DFT results

r²SCAN predicts that orthorhombic CsHfNaO3 [Cmcm, #63] has a m_h* along c of 0.84 m0, a b-axis hole mass m_h,b of 6.7 m0 and a hole effective mass along the a axis of 12 m0.

r2SCAN+U predicts that Tl2NiInF6 [Fm-3m] has an E_form of -2.15 eV/atom.

r²SCAN predicts that monoclinic Au3Pd4Pt2 [C2/m, #12] has a ⟨V_Bader⟩(Pd) of 14.8 Å³, a ⟨V_Bader⟩(Pt) of 16.7 Å³ and a ⟨V_Bader⟩(Au) of 16.7 Å³.

r2SCAN+rVV10 gives rhombohedral AsBr6K2Rb [R3, #146] an energy above hull (E_hull) of 73 meV per atom, an atomisation energy per atom of 2.80 eV/atom and a ρ of 3.27 g cm⁻³.

r²SCAN gives Sr2InSn6 [Immm] a ⟨V_Bader⟩(Sr) of 20.4 Å³, a ⟨V_Bader⟩(In) of 31.4 Å³ and a ⟨V_Bader⟩(Sn) of 35.2 Å³.

r²SCAN predicts that monoclinic AcK3O6Y2 [C2/m, #12] has a volume of 17.4 Å³/atom.

r2SCAN+U+rVV10 predicts that tetragonal Cl7Cs3V [P4/mbm, #127] has a V_zz at the V nucleus of 10.3 ×10²¹ V/m², a V quadrupolar asymmetry parameter η_Q of 0.01, a magnitude of the V quadrupole coupling constant of 12.9 MHz and a max. NQR freq. (V) of 2.77 MHz.

r2SCAN+U+rVV10 predicts that triclinic Cl8Fe2Os [P1, #1] has a VBM offset between the two spin channels of 0.22 eV and an opposite-spin conduction band edge above the CBM of 2.08 eV.

r²SCAN predicts that the 193Ir Mössbauer spectrum of Ca3IrC4 [C2/m] has a δ_IS (Ir, rel. to Ir metal) of 1.29 mm/s.

r²SCAN predicts that tetragonal Mg3Sc4Th [P4/mmm, #123] has an electronic DOS at the Fermi energy of 1.01 per eV per atom.

r²SCAN predicts that tetragonal AuCu2Pd9 [P4/mmm, #123] has a shear elastic modulus of 49.7 GPa, an elastic modulus of 136 GPa, a Poisson's ratio of 0.37, a ρ of 12.1 g cm⁻³, a bulk modulus (K) of 177 GPa and an A_U of 1.2.

r²SCAN gives AgV2O6 [C2/c] an average QTAIM charge of Ag of 1.18 e, an average QTAIM charge of V of 2.28 e and an average QTAIM charge of O of -0.96 e.

r2SCAN+rVV10 predicts that triclinic C13H14F2N6O2 [P-1, #2] has a ⟨V_Bader⟩(C) of 8.9 Å³, a ⟨V_Bader⟩(H) of 5.1 Å³, a ⟨V_Bader⟩(O) of 17.2 Å³, a ⟨V_Bader⟩(N) of 13.9 Å³ and a ⟨V_Bader⟩(F) of 15.6 Å³.

r2SCAN+rVV10 gives Cs2PdBrCl3 [Amm2] an effective electron mass in the c direction of 0.88 m0, an electron effective mass along the b axis of 1.0 m0 and an electron effective mass along the a axis of 49 m0.

r²SCAN gives orthorhombic GeHoPd2 [Pnma, #62] a resistivity–mean free path product along the worst axis of 47.7 ×10⁻¹⁶ Ω m².

r²SCAN predicts that tetragonal HfMg2Pt9 [P4/mmm, #123] has a volume of 15.4 Å³/atom.